Within LAK, AlBAs2 (P-6m2) is found to have a density of states within about 0.4 eV of the Fermi level of 0.348 states/eV per atom.

rock-salt HgTe (Fm-3m) (started as P3121) was studied in LDA (remark: doubtful: the cell's symmetry or starting geometry may have kept it from a lower structure), where its density of states within about 0.4 eV of the Fermi level equals 0.511 states/eV per atom.

Within PBE, In5Bi3 (I4/mcm) (-0.75% uniaxial strain along [110]) is found to have a density of states within about 0.4 eV of the Fermi level of 0.527 states/eV per atom, an energy relative to the unstrained cell of 0.247 meV/atom and a uniaxial stress, positive in tension of -0.267 GPa.

Within SCAN, HfTaC2 (P2/m) (P2/m order) is found to have a density of states within about 0.4 eV of the Fermi level of 0.241 states/eV per atom.